Computed values

Crystal & Symmetry & Method & Result \\
\hline
gillardite (Cu$_{3}$Ni(OH)$_{6}$Cl$_{2}$) & - & r2SCAN+U & unsigned quadrupole coupling constant (QCC) of Ni 0.983 MHz; highest Ni NQR frequency 0.508 MHz; main component V$_{zz}$ of the EFG tensor at O 8.08 ×10²¹ V/m²; EFG asymmetry parameter η at the O site 0.67; unsigned quadrupole coupling constant (QCC) of O 5.00 MHz; highest O NQR frequency 1.40 MHz \\
La3Cu2Ag & P-3m1 & r²SCAN & atomic volume 25.5 Å³ per atom \\